{"compound": "CsScMo2O8", "space_group": "P-3m1", "system": "+1% uniaxial strain along [1-100], other dimensions held", "method": "DFT (PBE)", "mean electron effective mass [electron masses]": 1.18}
{"compound": "GdYO2", "space_group": "R3m, No. 160", "system": "(0001) in-plane biaxial strain of -2%", "method": "DFT (PBE)", "remark": "doubtful", "density of states within about 0.2 eV of the Fermi level [states/eV per atom]": 0.759, "spin polarisation near the Fermi level [%]": 10.63}
{"compound": "EuSrO2", "space_group": "P4/mmm, No. 123", "method": "SevenNet-0 (machine-learned potential)", "volume [Å³ per atom]": 17.0}
{"compound": "HfZrTi2O8", "space_group": "I-4, No. 82", "method": "revTPSS", "volume [Å³ per atom]": 10.7}
{"compound": "Ga2Al3BSb6", "space_group": "P3m1, No. 156", "method": "DFT (PBE)", "volume [Å³ per atom]": 28.2}
{"compound": "Hf2ZrSiO8", "space_group": "Cm, No. 8", "system": "at 7.5 GPa", "method": "HSE06@PBE", "calculated band gap [eV]": 5.46}
{"compound": "MgAl5", "space_group": "P2/m", "method": "LDA (VWN)", "remark": "doubtful: the k-mesh, or the interpolation on it, may be too coarse", "density of states within about 0.2 eV of the Fermi level [states/eV per atom]": 0.398}
{"compound": "HfAl", "space_group": "P-6m2", "system": "+2% uniaxial strain along [1-100], other dimensions held", "method": "vdW-DF-cx", "density of states within about 0.2 eV of the Fermi level [states/eV per atom]": 1.101, "mean Fermi velocity [10⁵ m/s]": 3.716, "energy relative to the unstrained cell [meV/atom]": 2.994, "uniaxial stress, positive in tension [GPa]": 2.477}
{"compound": "KTaO3", "space_group": "Pm-3m, No. 221", "method": "DFT (PBEsol)", "remark": "doubtful", "lowest optical phonon at the zone centre (negative if imaginary) [cm⁻¹]": 49.68}
{"compound": "rh-In2O3", "method": "DFT (PBE)", "density [g/cm³]": 6.952, "mean distance to the nearest neighbour [Å]": 2.157, "lattice constant a [Å]": 5.579, "lattice constant c [Å]": 14.76, "shortest distance from In to another atom [Å]": 2.157, "measured": "density = 7.311 g/cm³ (hexagonal), a = 5.49, c = 14.52 Å (corundum type)"}
{"compound": "KBiTi2O6", "space_group": "Pmm2", "method": "MACE-MPA-0 (machine-learned potential)", "volume [Å³ per atom]": 14.1}
{"compound": "PbTe", "system": "sheet", "method": "HSE06 hybrid DFT", "calculated band gap [eV]": 1.55}
{"compound": "ZrSe3", "space_group": "P21/m", "system": "+1.5% uniaxial strain along [100], other dimensions held", "method": "r²SCAN+D3(BJ)", "energy relative to the unstrained cell [meV/atom]": 1.448, "uniaxial stress, positive in tension [GPa]": 1.351}
{"compound": "LiMn3Fe4O12", "space_group": "Im-3, No. 204", "method": "PBE+U", "largest spin moment on one atom [μB]": 4.160}
{"compound": "K2HN", "space_group": "R3m, No. 160", "method": "HSE06@PBE", "calculated band gap [eV]": 1.66}
{"compound": "WMoO6", "space_group": "P4/mmm, No. 123", "method": "PET-OMAD-S (machine-learned potential)", "elastic constant C44 [GPa]": 64.14}
{"compound": "HfZr2TiO8", "space_group": "C222", "system": "-3% biaxial strain in the (001) plane, other dimensions held", "method": "DFT (PBEsol)", "energy relative to the unstrained cell [meV/atom]": 31.54, "mean in-plane stress, positive in tension [GPa]": -13.04}
{"compound": "Ag2CoSn", "space_group": "P4/nmm, No. 129", "system": "+2.4% [001]/[110] shear strain", "method": "DFT (PBEsol)", "mean distance to the nearest neighbour [Å]": 2.673, "shortest distance from Co to its first shell of neighbours [Å]": 2.564, "longest distance from Co to its first shell of neighbours [Å]": 2.889}
{"compound": "TaNb2P3", "space_group": "Fdd2", "system": "+1.5% shear strain between [010] and [001]", "method": "DFT (PBE)", "energy relative to the unstrained cell [meV/atom]": 1.167, "shear stress [GPa]": 1.591}
{"compound": "HfZr2SiO8", "space_group": "I-4", "method": "DFT (PBEsol)", "calculated band gap [eV]": 4.15}
{"compound": "SnSeTe", "system": "sheet", "method": "PET-OMat-S (machine-learned potential)", "mean in-plane Young's modulus of the sheet [N/m]": 29.28}
{"compound": "AuInCl4", "space_group": "C2/m, No. 12", "system": "at 1 GPa", "method": "PBE+D3(BJ)", "volume [Å³ per atom]": 24.3}
{"compound": "HfSSe", "system": "sheet, +1.6% in-plane biaxial strain", "method": "HSE06@PBE", "calculated smallest direct gap [eV]": 2.654}
{"compound": "SnGeSi4", "space_group": "Imm2", "system": "+1.5% biaxial strain in the (001) plane", "method": "GFN1-xTB (tight binding)", "energy relative to the unstrained cell [meV/atom]": 3.371, "mean in-plane stress, positive in tension [GPa]": 1.481}